With r2SCAN+D4, we obtain for the (001) surface plane of RhOF [Pmmn, no. 59] an ionization potential of 7.1 eV.
Calculations on the (111) surface plane of cuprite-type silver oxide with DFT (PBE) yield an ionization potential of 5.4 eV.
With r2SCAN+D4, we obtain for the (010) surface of PON [Pca21] an ionization potential of 10.4 eV.